| Compound | System | Theory | Remark | Adsorbate-induced vacuum level shift relative to the adsorbate-free surface [eV] |
|---|---|---|---|---|
| hydroxylated monoclinic HfO2(-111), with 2.3 terminal OH, 2.3 bridging OH and 2.3 H2O per nm² | reacted Sn(NMe2)4 (turned into C8H25N4Sn (with H from the slab, on Hf and O)), coverage 0.76 per nm² | r²SCAN on r²SCAN+rVV10 geometries | other products may be lower | -0.35 |